1. PbIn2O5 (space group Cmcm): DFT-r2SCAN density ρ 7.17 g/cc, ΔE vs. competing phases 43 meV per atom, E_coh 4.18 eV/atom
2. NbMoTe3I (space group C2/m): r²SCAN+rVV10 computed electronic band gap of an unsupported layer 0.00 eV
3. Sr2YS3 (space group I4/mmm): DFT-PBEsol surface energy of the most stable facet and termination 0.42 J/m2, work function Φ for the most stable facet and termination 1.60 eV
4. AgBr₆Cl₅Ga₆ (space group No. 1): DFT-r2SCAN r2SCAN electronic dielectric constant 4.36
5. Ca₂O₃Zn (space group No. 36): DFT-r2SCAN net magnetic moment μ 0.0 μB per atom
6. K₃O₄Pt (space group No. 13): DFT-r2SCAN density ρ 5.05 g/cc, E_coh 3.61 eV/atom
7. ScIrV2O8 (space group Pnnm): r²SCAN+U net magnetic moment μ 0.0 μB per atom
8. Al₃CuP₂Se₂ (space group No. 115): DFT-HSE06 computed smallest valence-to-conduction band separation at the same k-point 1.90 eV, computed band gap with SOC 1.86 eV
9. Al₃O₇Ta (space group No. 2): DFT-HSE06 computed smallest valence-to-conduction band separation at the same k-point 5.27 eV, computed band gap with SOC 5.19 eV
10. Ta2NiOs3Rh2 (space group P-4m2), (001) surface, no spin: DFT-r2SCAN surface energy σ 3.1 J/m2
11. PbSrTe₂ (space group No. 123): DFT-HSE06 computed smallest valence-to-conduction band separation at the same k-point 1.54 eV, computed band gap with SOC 0.52 eV
12. BaAg (space group Cmcm): r²SCAN+rVV10 formation energy from the elements -0.2 eV/atom